Relaxed structures from a DFT study of these cases:
- the reaction Al* + F* + H2(g) → AlH* + HF(g) at a top Al atom (originally bonded to 3 F and 3 O) on fluorinated α-Al2O3(0001), with 10.2 F per nm²
- the reaction AlH* + 2 F* → Al vacancy + AlHF2(g) at a top Al atom (originally bonded to 3 F and 3 O) on fluorinated α-Al2O3(0001), with 10.2 F per nm²
- the reaction Al* + 3 F* → Al vacancy + AlF3(g) at a top Al atom (originally bonded to 3 F and 3 O) on fluorinated α-Al2O3(0001), with 10.2 F per nm²
- the reaction Al* + 3 F* + H2(g) → Al vacancy + AlHF2(g) + HF(g) at a top Al atom (originally bonded to 3 F and 3 O) on fluorinated α-Al2O3(0001), with 10.2 F per nm²
- gaseous AlHF2
- the reaction Al* + F* + SiH4(g) → AlH* + SiH3F(g) at a top Al atom (originally bonded to 3 F and 3 O) on fluorinated α-Al2O3(0001), with 10.2 F per nm²
- the reaction Al* + 3 F* + SiH4(g) → Al vacancy + AlHF2(g) + SiH3F(g) at a top Al atom (originally bonded to 3 F and 3 O) on fluorinated α-Al2O3(0001), with 10.2 F per nm²
- a top Al atom (originally bonded to 3 F and 3 O) carrying 1 H (the surface has 1 F fewer) on fluorinated α-Al2O3(0001), with 10.2 F per nm²

They can include metastable forms and reference structures, such as a clean host or a free molecule. Learned potentials proposed many of the starting structures, and made any amorphous part.

A slab (Al56F27HO70), relaxed in r2SCAN+rVV10 with the first 42 atoms held:
154
Lattice="12.5758 0 0 -6.2879 10.891 0 0 0 30" pbc="T T F"
F 8.126 1.446 6.001
F 3.639 3.002 6.001
F -0.848 4.56 6
F 7.23 6.113 6.001
F 2.74 7.672 6
F -1.755 9.225 6
F 6.331 10.783 6
Al 0.031 0.167 7.603
Al 8.114 1.724 7.604
Al 3.624 3.28 7.603
Al -0.867 4.836 7.604
Al 7.217 6.391 7.604
Al 2.726 7.947 7.604
Al -1.766 9.503 7.603
F 8.436 0.029 8.319
F 3.944 1.584 8.319
F -0.547 3.14 8.318
F 7.538 4.697 8.318
F 3.046 6.253 8.318
F -1.445 7.808 8.318
F 6.639 9.364 8.318
O 11.106 0.622 8.385
O 1.325 1.072 8.357
O 6.614 2.178 8.385
O 9.409 2.628 8.357
O 2.123 3.734 8.385
O 4.918 4.184 8.357
O -2.368 5.29 8.385
O 0.427 5.74 8.357
O 5.716 6.846 8.385
O -4.065 7.295 8.357
O 1.225 8.402 8.385
O 4.02 8.852 8.357
O -3.267 9.957 8.384
O -0.472 10.407 8.357
Al 5.508 1.033 9.221
Al 1.017 2.589 9.221
Al 9.102 4.145 9.221
Al 4.61 5.701 9.221
Al 0.118 7.257 9.221
Al -4.372 8.813 9.221
Al 3.712 10.369 9.221
Al 2.671 0.477 9.541
Al 10.749 2.031 9.538
Al 6.248 3.582 9.546
Al -2.726 6.693 9.538
Al 5.357 8.246 9.539
Al 0.868 9.806 9.538
Al 1.765 5.133 9.551
O 4.301 0.105 10.468
O 6.818 0.518 10.49
O 9.614 0.904 10.472
O -0.206 1.671 10.465
O 2.324 2.082 10.491
O 5.124 2.451 10.476
O 7.877 3.229 10.458
O 10.41 3.645 10.489
O 0.624 4.01 10.483
O 3.385 4.777 10.466
O 5.917 5.196 10.474
O 8.714 5.572 10.472
O -1.109 6.334 10.47
O 1.419 6.751 10.486
O 4.219 7.124 10.465
O 6.988 7.892 10.46
O -3.063 8.305 10.483
O -0.266 8.683 10.471
O 2.496 9.442 10.465
O 5.019 9.865 10.487
O -4.751 10.241 10.464
Al 0.03 0.018 11.276
Al 8.084 1.575 11.289
Al 3.608 3.122 11.332
Al -0.889 4.684 11.314
Al 7.186 6.231 11.291
Al 2.711 7.776 11.297
Al -1.777 9.346 11.282
Al 5.385 1.045 11.847
Al 0.899 2.606 11.839
Al 8.942 4.177 11.81
Al 4.459 5.687 11.826
Al -0.002 7.238 11.817
Al -4.486 8.8 11.808
Al 3.591 10.354 11.797
O 11.182 0.51 12.627
O 9.177 2.523 12.6
O 4.7 4.056 12.622
O 0.192 5.596 12.634
O 5.764 6.741 12.606
O 8.305 7.15 12.633
O -1.507 7.914 12.649
O 1.283 8.294 12.624
O 3.798 8.707 12.641
O 6.577 9.474 12.616
O -3.19 9.848 12.608
O 8.39 0.137 12.653
O 1.079 0.956 12.656
O 3.871 1.67 12.65
O 6.698 2.041 12.653
O -0.637 3.217 12.69
O 2.19 3.601 12.66
O 7.443 4.808 12.66
O -2.324 5.141 12.687
O 2.952 6.354 12.662
O -0.672 10.279 12.696
Al 10.725 2.097 13.435
Al 2.703 0.549 13.537
Al 5.44 8.33 13.542
Al 0.96 9.884 13.529
Al 6.274 3.662 13.648
Al -2.651 6.795 13.59
Al 1.808 5.189 13.665
Al 8.046 1.602 13.903
Al -0.947 4.653 13.94
Al 7.075 6.251 13.872
Al 2.594 7.761 13.891
Al -1.872 9.321 13.873
Al 6.221 10.844 13.873
Al 3.533 3.103 13.958
F 7.004 0.389 14.706
F 5.103 2.731 14.719
O 1.47 6.681 14.748
O 6.792 7.785 14.714
O -3.008 8.233 14.719
O 5.072 9.718 14.677
F -2.236 10.801 14.715
O 9.64 1.136 14.788
O 2.496 1.919 14.772
O 7.696 3.108 14.758
F 0.579 4.263 14.756
O 3.199 4.653 14.777
O 5.999 5.145 14.756
F 8.663 5.725 14.787
O -1.33 6.188 14.779
F 4.156 7.244 14.8
F -0.328 8.828 14.808
O 2.273 9.302 14.777
O 10.499 3.455 14.864
O -4.822 10.515 14.873
O -0.38 1.42 15.016
Al 3.579 10.295 15.311
Al 8.913 4.084 15.498
Al 4.486 5.548 15.528
Al -0.033 7.103 15.521
Al -4.529 8.782 15.453
Al 1.286 1.247 15.771
Al 10.826 1.847 16.128
F 10.378 0.098 16.824
F 8.866 4.358 17.103
F 4.452 5.851 17.132
F -0.046 7.385 17.127
F -4.529 8.897 17.09
F 1.078 1.414 17.38
H 10.805 2.615 17.47

A slab (Al56F27HO70), relaxed in r2SCAN+rVV10 with the first 42 atoms held:
154
Lattice="12.5758 0 0 -6.2879 10.891 0 0 0 30" pbc="T T F"
F 8.126 1.446 6.001
F 3.639 3.002 6.001
F -0.848 4.56 6
F 7.23 6.113 6.001
F 2.74 7.672 6
F -1.755 9.225 6
F 6.331 10.783 6
Al 0.031 0.167 7.603
Al 8.114 1.724 7.604
Al 3.624 3.28 7.603
Al -0.867 4.836 7.604
Al 7.217 6.391 7.604
Al 2.726 7.947 7.604
Al -1.766 9.503 7.603
F 8.436 0.029 8.319
F 3.944 1.584 8.319
F -0.547 3.14 8.318
F 7.538 4.697 8.318
F 3.046 6.253 8.318
F -1.445 7.808 8.318
F 6.639 9.364 8.318
O 11.106 0.622 8.385
O 1.325 1.072 8.357
O 6.614 2.178 8.385
O 9.409 2.628 8.357
O 2.123 3.734 8.385
O 4.918 4.184 8.357
O -2.368 5.29 8.385
O 0.427 5.74 8.357
O 5.716 6.846 8.385
O -4.065 7.295 8.357
O 1.225 8.402 8.385
O 4.02 8.852 8.357
O -3.267 9.957 8.384
O -0.472 10.407 8.357
Al 5.508 1.033 9.221
Al 1.017 2.589 9.221
Al 9.102 4.145 9.221
Al 4.61 5.701 9.221
Al 0.118 7.257 9.221
Al -4.372 8.813 9.221
Al 3.712 10.369 9.221
Al 2.668 0.476 9.542
Al 10.751 2.03 9.537
Al 6.247 3.582 9.546
Al 1.768 5.134 9.547
Al -2.728 6.692 9.54
Al 5.358 8.246 9.541
Al 0.869 9.807 9.537
O 4.298 0.104 10.469
O 6.817 0.517 10.483
O 9.613 0.904 10.468
O -0.206 1.671 10.46
O 2.322 2.083 10.489
O 5.119 2.451 10.473
O 7.876 3.233 10.457
O 10.41 3.649 10.486
O 0.627 4.012 10.474
O 3.385 4.782 10.463
O 5.918 5.195 10.479
O 8.712 5.573 10.479
O -1.109 6.335 10.469
O 1.421 6.755 10.487
O 4.222 7.125 10.469
O 6.991 7.885 10.472
O -3.065 8.301 10.489
O -0.265 8.684 10.471
O 2.498 9.44 10.466
O 5.02 9.862 10.485
O -4.753 10.236 10.466
Al 0.027 0.018 11.28
Al 8.083 1.576 11.278
Al 3.604 3.124 11.331
Al -0.881 4.681 11.301
Al 7.184 6.226 11.306
Al 2.715 7.778 11.303
Al -1.779 9.348 11.283
Al 5.373 1.043 11.844
Al 0.899 2.603 11.835
Al 8.948 4.175 11.811
Al 4.46 5.692 11.827
Al 0.005 7.247 11.81
Al -4.491 8.796 11.818
Al 3.591 10.354 11.797
O 8.383 0.137 12.64
O 11.182 0.501 12.616
O 1.073 0.951 12.645
O 6.69 2.039 12.631
O 9.184 2.527 12.598
O 2.187 3.609 12.65
O 4.693 4.057 12.616
O 0.195 5.606 12.626
O 5.768 6.735 12.62
O -1.497 7.924 12.644
O 1.286 8.301 12.63
O 3.801 8.709 12.649
O 6.572 9.464 12.628
O -3.194 9.844 12.612
O 3.858 1.668 12.65
O -0.633 3.225 12.669
O 7.453 4.807 12.684
O -2.331 5.154 12.693
O 2.955 6.363 12.666
O 8.313 7.135 12.668
O -0.677 10.282 12.697
Al 2.683 0.547 13.547
Al 10.75 2.083 13.451
Al 0.961 9.888 13.531
Al 6.244 3.653 13.629
Al -2.624 6.811 13.572
Al 5.438 8.329 13.564
Al 1.812 5.203 13.658
Al 8.041 1.587 13.872
Al -0.929 4.669 13.913
Al 7.073 6.233 13.901
Al 2.603 7.786 13.903
Al -1.875 9.332 13.875
Al 6.21 10.844 13.882
Al 3.505 3.095 13.959
F 6.99 0.392 14.694
F 5.075 2.723 14.71
O 7.632 3.081 14.73
F 0.586 4.282 14.743
O 6.792 7.772 14.731
O -3.005 8.225 14.717
O 5.059 9.725 14.702
F -2.248 10.805 14.72
O 9.63 1.181 14.757
O 2.452 1.924 14.76
O 10.544 3.483 14.815
O 3.186 4.652 14.773
O 5.979 5.13 14.76
O -1.327 6.197 14.77
O 1.477 6.698 14.75
F 4.156 7.242 14.817
F -0.328 8.835 14.813
O 2.29 9.336 14.783
O -4.834 10.508 14.87
O -0.414 1.418 14.988
F 8.626 5.612 15.014
Al 3.582 10.372 15.327
Al 8.929 3.922 15.427
Al 4.47 5.538 15.528
Al -0.031 7.111 15.516
Al -4.528 8.786 15.455
Al 1.241 1.26 15.781
Al 10.809 2.009 16.204
F 10.302 0.256 16.848
F 9.261 3.046 16.871
F 4.46 5.797 17.142
F -0.07 7.364 17.129
F -4.509 8.792 17.095
H -0.848 2.581 17.328
F 1.359 1.183 17.403

A slab (Al56F27HO70), relaxed in r2SCAN+rVV10 with the first 42 atoms held:
154
Lattice="12.5758 0 0 -6.2879 10.891 0 0 0 30" pbc="T T F"
F 8.126 1.446 6.001
F 3.639 3.002 6.001
F -0.848 4.56 6
F 7.23 6.113 6.001
F 2.74 7.672 6
F -1.755 9.225 6
F 6.331 10.783 6
Al 0.031 0.167 7.603
Al 8.114 1.724 7.604
Al 3.624 3.28 7.603
Al -0.867 4.836 7.604
Al 7.217 6.391 7.604
Al 2.726 7.947 7.604
Al -1.766 9.503 7.603
F 8.436 0.029 8.319
F 3.944 1.584 8.319
F -0.547 3.14 8.318
F 7.538 4.697 8.318
F 3.046 6.253 8.318
F -1.445 7.808 8.318
F 6.639 9.364 8.318
O 11.106 0.622 8.385
O 1.325 1.072 8.357
O 6.614 2.178 8.385
O 9.409 2.628 8.357
O 2.123 3.734 8.385
O 4.918 4.184 8.357
O -2.368 5.29 8.385
O 0.427 5.74 8.357
O 5.716 6.846 8.385
O -4.065 7.295 8.357
O 1.225 8.402 8.385
O 4.02 8.852 8.357
O -3.267 9.957 8.384
O -0.472 10.407 8.357
Al 5.508 1.033 9.221
Al 1.017 2.589 9.221
Al 9.102 4.145 9.221
Al 4.61 5.701 9.221
Al 0.118 7.257 9.221
Al -4.372 8.813 9.221
Al 3.712 10.369 9.221
Al 2.668 0.476 9.542
Al 10.751 2.03 9.537
Al 6.247 3.582 9.546
Al 1.768 5.134 9.547
Al -2.728 6.692 9.54
Al 5.358 8.246 9.542
Al 0.869 9.807 9.537
O 4.298 0.104 10.469
O 6.817 0.517 10.483
O 9.613 0.904 10.468
O -0.206 1.671 10.461
O 2.322 2.083 10.489
O 5.119 2.451 10.473
O 7.876 3.233 10.457
O 10.41 3.65 10.486
O 0.627 4.012 10.475
O 3.385 4.782 10.464
O 5.918 5.195 10.479
O 8.712 5.573 10.479
O -1.109 6.335 10.469
O 1.421 6.755 10.487
O 4.222 7.125 10.469
O 6.991 7.885 10.472
O -3.065 8.301 10.489
O -0.265 8.684 10.471
O 2.498 9.44 10.466
O 5.02 9.862 10.485
O -4.753 10.236 10.466
Al 0.027 0.017 11.28
Al 8.082 1.576 11.278
Al 3.604 3.124 11.331
Al -0.881 4.681 11.301
Al 7.184 6.226 11.306
Al 2.715 7.778 11.303
Al -1.779 9.348 11.283
Al 5.373 1.043 11.844
Al 0.899 2.603 11.836
Al 8.948 4.176 11.811
Al 4.46 5.692 11.827
Al 0.005 7.247 11.81
Al -4.491 8.796 11.818
Al 3.591 10.354 11.797
O 8.382 0.137 12.639
O 11.182 0.501 12.617
O 1.073 0.95 12.645
O 6.69 2.039 12.631
O 9.184 2.527 12.597
O 4.693 4.057 12.616
O 0.195 5.606 12.626
O 5.768 6.735 12.62
O -1.497 7.924 12.644
O 1.286 8.301 12.63
O 3.801 8.708 12.649
O 6.572 9.464 12.628
O -3.194 9.844 12.613
O 3.858 1.668 12.651
O -0.633 3.225 12.669
O 2.186 3.609 12.65
O 7.453 4.807 12.684
O -2.331 5.154 12.693
O 2.955 6.363 12.667
O 8.313 7.135 12.668
O -0.677 10.282 12.697
Al 2.683 0.547 13.547
Al 10.75 2.083 13.451
Al 0.96 9.888 13.531
Al 6.244 3.653 13.629
Al -2.624 6.811 13.572
Al 5.438 8.329 13.565
Al 1.813 5.203 13.658
Al 8.04 1.587 13.872
Al -0.929 4.669 13.913
Al 7.074 6.233 13.901
Al 2.603 7.787 13.903
Al -1.875 9.332 13.875
Al 6.21 10.843 13.882
Al 3.505 3.095 13.959
F 6.99 0.393 14.693
F 5.075 2.723 14.71
O 7.632 3.081 14.729
F 0.587 4.282 14.743
O 6.792 7.772 14.732
O -3.004 8.225 14.717
O 5.059 9.725 14.703
F -2.248 10.805 14.72
O 9.63 1.181 14.756
O 2.453 1.923 14.76
O 10.544 3.483 14.815
O 3.187 4.653 14.773
O 5.979 5.13 14.76
O -1.327 6.197 14.771
O 1.477 6.698 14.751
F 4.156 7.242 14.817
F -0.328 8.835 14.813
O 2.289 9.338 14.782
O -4.834 10.507 14.87
O -0.414 1.417 14.989
F 8.625 5.612 15.014
Al 3.582 10.372 15.327
Al 8.929 3.922 15.427
Al 4.471 5.536 15.53
Al -0.031 7.112 15.516
Al -4.527 8.785 15.455
Al 1.241 1.259 15.782
Al 10.81 2.009 16.203
F 10.302 0.256 16.848
F 9.261 3.047 16.871
F 4.464 5.791 17.145
F -0.07 7.365 17.128
F -4.509 8.792 17.095
H -0.848 2.583 17.328
F 1.357 1.18 17.403
